First-principles data

compound & space group & system & method & result & experimental value \\
\hline
Ti2AlN & P63/mmc & +1% uniaxial strain along [1-100] & r²SCAN & lattice constant c 13.57 Å; density 4.319 g/cm³; mean distance to the nearest neighbour 2.263 Å; shortest distance from Ti to its first shell of neighbours 2.077 Å; longest distance from Ti to its first shell of neighbours 2.088 Å; mean transverse strain -0.201 % & unstrained Ti2AlN (211 MAX phase, P63/mmc): a = 2.989, c = 13.614 Å; unstrained Ti2AlN (H phase, P63/mmc): density 4.3 g/cm³ (from X-ray lattice parameters) \\
strontium telluride (SrTe) & P6$_3$/mmc & - & PBEsol on HSE06 bands+SOC & electron mobility at 300 K (mean over directions) 50.70 cm²/(V s); electron mobility at 300 K (in the basal plane) 55.86 cm²/(V s); electron mobility at 300 K (along c) 40.38 cm²/(V s); hole mobility at 300 K (mean over directions) 60.86 cm²/(V s); hole mobility at 300 K (in the basal plane) 69.88 cm²/(V s); hole mobility at 300 K (along c) 42.82 cm²/(V s) & - \\
P$_4$Te$_3$ & R$\bar{3}$m & under 1.5 GPa pressure & r2SCAN+D4 & volume 21.6 Å³ per atom & - \\
312 MAX phase Ti$_3$C$_2$Ge & - & - & PBEsol+DMFT & largest lasting moment of a d shell in the paramagnet 0.071 μB; largest instantaneous moment of a d shell 1.544 μB; mass enhancement of the quasiparticles 1.093 & - \\